Computed values

Q: What does DFT (r2SCAN) give for the (121) facet of orthorhombic Mo<sub>2</sub>C?
A: The work function φ is 4.65 eV.
Experiment gives Mo2C (phase not stated) a work function of 4.74 eV.

Task: estimate the DFT (r2SCAN) result for the (100) facet of IrS<sub>4</sub> (P2<sub>1</sub>/c, monoclinic).
Answer: work function φ 5.89 eV

Q: What does DFT (r2SCAN) give for the (021) facet of TaGa<sub>2</sub> (Cmcm, orthorhombic)?
A: The work function φ is 4.28 eV.

Q: What does DFT (r2SCAN) give for the (221) facet of L12 TiPd<sub>3</sub>?
A: The work function φ is 4.47 eV.

Q: What does DFT (r2SCAN) give for the (110) facet of Fe<sub>3</sub>CoAl<sub>4</sub> (P4/mmm, tetragonal)?
A: The work function φ is 4.64 eV.

Task: estimate the DFT (r2SCAN) result for the (010) facet of Sr<sub>8</sub>Pd<sub>23</sub>TaO<sub>32</sub> (Imm2, orthorhombic).
Answer: work function φ 3.45 eV

Q: What does r2SCAN+rVV10 give for the (11-3) facet of Pb<sub>5</sub>Bi<sub>4</sub> (P2<sub>1</sub>/m, monoclinic)?
A: The work function φ is 3.93 eV.

Task: estimate the DFT (r2SCAN) result for the (130) facet of YRhAg (Cmcm, orthorhombic).
Answer: work function φ 3.82 eV